When Rh incorporated on the Ga sublattice (RhGa) in IGZO (space group P2/m, no. 10) (cation-ordered structure, lowest-energy configuration for each charge state) is calculated with r2SCAN meta-GGA (remark: not checked against measurements), the trace of the relaxation volume tensor for q = +2, EF at the VBM is 8.6 Å^3, the trace of the relaxation volume tensor for q = +2, EF at the CBM is 15.0 Å^3, the strain derivative of the defect formation energy, dE_f/dε, for biaxial tension in the (001) plane, q = +2, EF at the VBM is 28 meV/% and the linear coefficient of E_f(ε) for uniaxial stress in the [100] direction, ε > 0 in tension, charge state +2, εF at the VBM is -10 meV/%.

We ran scalar-relativistic CCSD(T) on an isolated neutral B–Cu atom pair (lowest-lying state found, central collision (b = 0), energy in the centre-of-mass frame) (remark: not checked against measurements) and found that its r_min(E = 1000 eV) is 0.3218 Å and its r_min(E = 3000 eV) is 0.1982 Å.

We ran ωB97M-V/SMD//B3LYP-D4 with no outer waters on [Cu(NH3)6]²⁺(aq) (spin-1/2 octahedral complex) and found that its lowest Wiberg bond order from Cu to ammonia is 0.07 and its highest Wiberg bond order from Cu to ammonia is 0.21.

When an isolated neutral Mn–Cd atom pair (state: lowest found, energy reference: free atoms) is calculated with scalar-relativistic CCSD(T) (remark: not checked against measurements), the interaction energy at a separation of 1.4 Å is 30.91 eV, the interaction energy at a separation of 1.5 Å is 21.33 eV, the interaction energy at a separation of 1.6 Å is 14.78 eV, the interaction energy at a separation of 1.8 Å is 7.439 eV, the interaction energy at a separation of 2 Å is 3.707 eV and the interaction energy at a separation of 2.2 Å is 1.868 eV.

We ran RPBE at r²SCAN's lattice on an Y–H defect pair (Y_Hf–H_i) in HZO (space group Pc, no. 7) (polar orthorhombic phase, Hf and Zr in alternate (001) planes, charge 0, C1 symmetry, local vibrational mode: the highest of 2, mainly a stretch of O-H) and found that its harmonic vibrational wavenumber is 3495 cm^-1.

We ran DFT (PBEsol) on BaZn2Sn2 (space group P4/nmm) (r2SCAN structure) and found that its average Fermi velocity is 9.90 ×10⁵ m/s.

We ran rev-vdW-DF2 on solid Cu(C9H15N2)2 (C9H15N2 has SMILES CCN=C(C)C=C1CCC[N-]1) (molecular crystal, space group C2/c, 2 formula units per primitive cell) (remark: this method missed its lab check on differences between like compounds; melting and decomposition are ignored; this method overstates metal-organics' vapor pressures, on average over tenfold; this functional's sublimation energies depend on the pseudopotentials) and found that its log10 of the 25 °C saturation vapor pressure in Pa is -5.4, its log10 of the 125 °C saturation vapor pressure in Pa is 0.6, its log10 of the 175 °C saturation vapor pressure in Pa is 2.6, its log10 of the 225 °C saturation vapor pressure in Pa is 4.1 and its sublimation point at 1 Torr is 436 K.

When substitutional N at the Si site 3.3 Å below the Ni/Si-terminated NiSi(010) surface (crystal axes b, a, c in order of increasing length) is calculated with RPBE on rescaled rev-vdW-DF2 geometries (remark: the same calculation in rev-vdW-DF2 missed its lab check on pure metals), the ΔE_sub (N from NH3(g) − 3/2 H2(g), Si to Si(s)) is 3.96 eV and the segregation energy ΔE_seg referenced to a like site 5.0 Å beneath the surface (negative values favour this site) is -0.06 eV.

We ran PBEsol on HSE06 geometries on In on Si's site next to In on Si's site in diamond cubic Si (space group Fd-3m) (charge -1, spin 1/2, about D3d symmetry, nucleus: In with 3 Si at 2.51 Å and 1 In at 2.78 Å, part of the defect and with the most spin, mean of 2 alike) and found that its Voronoi spin population of the atom is 0.199 electrons.

When the reaction [C11H19O2]* + Ru(tmm)(CO)3 → [C11H19O2]Ru(tmm)(CO)2* + CO (Ru(tmm)(CO)3 = tricarbonyl(trimethylenemethane)ruthenium) at a full inhibitor layer of 2,2,6,6-tetramethyl-3,5-heptanedione (enol) (bound by Hthd + OH* → C11H19O2* + H2O; 1.4 per nm²) on amorphous SiO2 surface with an OH density of 4.1 nm⁻² (surface cell area 1.45 nm²) is calculated with HSE06-D3(BJ)//r²SCAN+rVV10 (remark: not checked against measurements; one patch of a glass that a learned potential made; the reference layer relaxed to a lower form; the slab has a lower form), the ΔE, separated reactants → adsorbed products is 1.45 eV and the reaction energy to the fully separated products, referenced to the separated reactants is 1.46 eV.

We ran HSE06 hybrid DFT on Lu- and Ta-codoped o-HfO2 (Pca2₁), Lu at 3.12% and Ta at 3.12% of the cation sublattice (zero stress, single Hf30LuTaO64 SQS, single domain, axis 1 ∥ long axis, axis 3 ∥ P (fluorite reference)) (remark: not checked against measurements) and found that its C44 is 98 GPa, its C55 is 90 GPa and its C66 is 134 GPa.

When Sn2 Y1 (space group Cmcm, no. 63) (r²SCAN meta-GGA geometry, axes labelled b, a, c from longest to shortest) is calculated with r²SCAN + spin-orbit coupling + Boltzmann transport with a constant mean free path (remark: not checked against measurements), the orbital contribution to the transverse MR ratio (3-axis avg., B·λ = 100 T·nm) is 1.8 %, the orbital contribution to the transverse MR ratio (3-axis avg., B·λ = 1000 T·nm) is 44 %, the orbital Δρ∥/ρ0 averaged over three axes at Bℓ = 100 T·nm is 0.98 % and the orbital Δρ∥/ρ0 averaged over three axes at Bℓ = 1000 T·nm is 20 %.

When the first transition state in the aqueous cleavage of the Si-Si bond of Si(OH)-Si across the dimer of a nine-atom cage cut from Si(100) and capped with H (a cluster model of silicon) by HF (3 further explicit waters, etchant at 1 mol/L, associative path; at this point: Si-F forms and 2 H transfers) is calculated with ωB97M-V/SMD//B3LYP-D4, the Wiberg bond index of the Si–Si bond to the leaving group is 0.90, the intrinsic atomic orbital (IAO) charge on the Si center is 0.73 e, the IAO charge on the leaving Si is -0.01 e and the Wiberg index for the partially formed Si-F bond is 0.26.

When the reaction MoCl5 → MoCl4* + Cl* at a full inhibitor layer of bis(dimethylamino)dimethylsilane (bound by SiMe2(NMe2)2 + 2 H* → SiC4H13N* + C2H7N; 2.0 per nm²) on a-WO3 with 4.1 OH/nm² (W native oxide model) (1.46 nm² surface unit cell, gas-phase pressure of 10 Pa) is calculated with transition-state theory on r²SCAN+rVV10 (remark: not checked against measurements; a product has no bond to the surface, and might desorb; from a constrained structure, not a true saddle; one patch of a glass that a learned potential made; other bonds change too; the product can fall back, so it assumes a further step that takes 1 s; the reference layer relaxed to a lower form; with estimated vibrations), the log10 of the net turnover frequency in s⁻¹ at 250 °C, neglecting competing reactions is -3.0, the log10 of the net turnover frequency in s⁻¹ at 400 °C, neglecting competing reactions is -5.3 and the log10 of the net turnover frequency in s⁻¹ at 550 °C, neglecting competing reactions is -6.8.

We ran r²SCAN ΔSCF on r²SCAN+rVV10 geometries on a Cl atom (bonded to Hf; one of 4 alike) of intact adsorbed HfCl4 on AlN(10-10), with one F on each top Al and one H on each top N (θ = 1.08 nm⁻²) (remark: its lab check passed, but had no case like this) and found that its Cl 2p3/2 binding energy (referenced to the vacuum level of the adsorbate-free surface, calibrated to one measured line) is 204.43 eV.

When gaseous BMe(OMe)2 (name: dimethoxy(methyl)borane) is calculated with ωB97X-D3(BJ), the Hirshfeld partial charge on boron is 0.26 e, the methyl ligand Hirshfeld charge q(Me) is -0.07 e and the Hirshfeld charge per OMe ligand is -0.10 e.

We ran RPBE//rev-vdW-DF2 on AlHCl2* dissociation to AlHCl* + Cl* at the (0001) surface of cobalt (remark: the path may not begin at the reactant's pose; the top lies below the separated reactants or products) and found that its transition-state energy relative to the gas-phase reactant is -0.59 eV.

We ran HSE06 hybrid DFT on B3 C2 Nb4 (space group Cmcm, no. 63) (r²SCAN meta-GGA geometry, axes labelled b, a, c from longest to shortest) and found that its ρλ along the a axis at constant λ is 16.4 ×10⁻¹⁶ Ω m², its b-axis ρ₀λ figure of merit in the constant-mean-free-path approximation is 63.8 ×10⁻¹⁶ Ω m², its product of bulk resistivity and electron mean free path for current along c, with constant mean free path is 15.8 ×10⁻¹⁶ Ω m² and its constant-mean-free-path ρλ (harmonic mean over the three principal axes) is 21.5 ×10⁻¹⁶ Ω m².

When a C atom (bonded to 3 H and C; one of 2 alike) of gaseous butane (free molecule) is calculated with r²SCAN on r²SCAN+rVV10 geometries, the ground-state q_Bader(C) is 0.07 e and the final-state Bader charge of C, including the core-hole charge is -1.11 e.

We ran LC-ωPBE-D3(BJ)/SMD//B3LYP-D4 on the splitting of the SiF2-Si bond by HF2⁻ at a (100)-type edge atom of a water-solvated ten-atom silicon cage with dangling bonds saturated by hydrogen (extra explicit waters: 3, etchant: 1 M, mechanism: associative) (remark: this method missed its lab check) and found that its Gibbs free energy of association of the separated reactants into the reactant complex at 25 °C is 31.2 kJ/mol, its ΔG‡(TS1) vs. separated reactants (Si–F formation, 25 °C) is 33.8 kJ/mol, its Gibbs free energy at 25 °C of adduct intermediate Int1 referenced to the infinitely separated reactants is 3.7 kJ/mol, its ΔG(separated reactants → Int2) at 25 °C, with the bond cleaved and a new substituent on the central atom is 64.2 kJ/mol, its ΔG‡ for H transfer via TS3 measured from the separated reactants at 25 °C is 57.4 kJ/mol and its Gibbs free energy of the product complex relative to the separated reactants at 25 °C is -99.9 kJ/mol.

When a freestanding polar orthorhombic (Pmn2_1) HfO2 (110) slab with 5 cation layers (top and bottom surfaces each with 1 HF added per 47 Å², Miller indices of the 3.4 × 5.1 × 3.8 Å cell) is calculated with r²SCAN+rVV10 (remark: not checked against measurements), the effective coordination number in cation layer 1 from the surface, averaged over both faces is 5.8, the effective coordination number in cation layer 2 from the surface, averaged over both faces is 6.7 and the effective coordination number in cation layer 3 from the surface, averaged over both faces is 6.6.

We ran rev-vdW-DF2 on the surface step NH3* + F* → NH2* + HF* on the Al/Ir-terminated (110) face of IrAl and found that its dTS(N-H), breaking bond is 1.58 Å, its H-F bond length in the transition state (forming bond) is 1.06 Å, its magnitude of the imaginary vibrational wavenumber at the saddle point, slab kept rigid is 289 cm^-1, its net Bader charge of the adsorbate at the transition state is -0.79 e and its ZPE correction to the forward barrier is -0.13 eV.

When Au incorporated on the Si sublattice (AuSi) in β-silicon nitride (spin-polarized, total moment 1 μB at charge state -2 and 0 μB at charge state -3) is calculated with DD-r²SCAN, the (-2/-3) CTL above the VBM is 4.01 eV and the (-2/-3) CTL below the CBM is 2.95 eV.

We ran r2SCAN meta-GGA on amorphous gallium zinc oxide (1:1 Ga:Zn) with one O replaced by N (O site, d(O–Ga) = 1.84, 1.86 Å and d(O–Zn) = 1.94 Å in the pristine structure, EF = E_CBM, chemical potentials from ½N2 and ½O2) (remark: a learned potential made the glass; not checked against measurements, and a related check on crystals missed; one site in one model) and found that its defect formation energy E^f[X^q] for q = +1 is 5.72 eV and its defect formation energy E^f[X^q] for q = -1 is 4.01 eV.

When the HCOOH* + O* → HCOO* + OH* step on the (10-15) surface of Ru is calculated with RPBE//rev-vdW-DF2 (remark: not checked against measurements), the reaction energy with each species adsorbed separately is -1.00 eV.

We ran rev-vdW-DF2 on adsorbed AlBr on Al/Sc-terminated Al3Sc(111) (remark: this method missed its lab check on binding energies) and found that its harmonic Gibbs free energy of adsorption at 10 Pa and 200 °C is -0.83 eV, its harmonic Gibbs free energy of adsorption at 10 Pa and 300 °C is -0.59 eV and its harmonic Gibbs free energy of adsorption at 10 Pa and 400 °C is -0.35 eV.

We ran r2SCAN meta-GGA on wurtzite AlN with Ca on 4.17% of the cation sites and Ti on 4.17% of the cation sites (stress-free, one quasi-random Al44Ca2Ti2N48 cell) (remark: the same calculation in r2SCAN+rVV10 missed its lab check) and found that its ordinary component of the high-frequency dielectric tensor, E ⊥ c is 4.42 and its out-of-plane optical dielectric constant (parallel to c) is 4.63.

When SrTiO3 (perovskite, 8 f.u. cell, 1 Zn in place of Sr) (stress-free, space group Amm2, pseudocubic axes a ≤ b ≤ c) is calculated with DFT (PBEsol) (remark: not checked against measurements), the a-axis lattice constant is 3.834 Å, the b-axis length is 3.922 Å, the c is 3.922 Å, the unit-cell volume per formula unit (V/Z) is 58.99 Å^3, the average cation–anion–cation bond angle between linked octahedra is 164.6 ° and the maximum lattice angle deviation from 90° is 0.9 °.

We ran ωB97M-V/C-PCM//B3LYP-D4 on the breaking of the Si-Si bond by HF2⁻ in aqueous solution (silicon below its native oxide modeled as the cluster Si(OSiH3)(SiH3)2-SiH3) (microsolvated by 3 extra waters, 1 mol/L etchant, direct reaction without forming an adduct, not the most favorable path found) (remark: this method missed its lab check) and found that its Gibbs free energy barrier at 25 °C (largest rise from the reactants or any preceding minimum) is 106.7 kJ/mol.

We ran rev-vdW-DF2 on r²SCAN+rVV10 geometries on an isolated N atom on free-standing pristine single-layer 1H-MoS2 (remark: barely checked against measurements; a lower state that displaces an atom of the sheet isn't counted) and found that its atomic binding energy at the strongest binding site (free-atom reference, exothermic positive) is 1.44 eV and its energy relative to ½ N2 (at its deepest site) is 3.67 eV.

When an O atom (bonded to 2 In and 1 Ga; to 3 In and 1 Ga without the defect; 2.42 Å from the defect) at an O vacancy holding one H (charge +1; as H on metal; the missing O was bonded to 4 In; nearest metals In at 2.1 Å, In at 2.2 Å, In at 2.3 Å, In at 3.0 Å and Ga at 3.3 Å) in a-InGaO (In:Ga = 3:1) is calculated with r2SCAN meta-GGA (remark: not checked against measurements; a learned potential made the glass; without the cell's charged background, about 0.2 eV higher per unit of positive charge; with the core hole its sign may differ), the initial-state chemical shift of the O 1s binding energy from its mean in the defect-free film is -0.21 eV and the O 1s binding energy shift in the initial-state approximation, relative to the same atom without the defect is 0.07 eV.

When AlMe3 adsorbed on 4H-SiC(000-1), with one H on each top C atom (1.02 intact molecules per nm²) is calculated with r²SCAN+rVV10 (remark: not checked against measurements), the E_ads (vs. ½ Al2Me6) is 0.11 eV.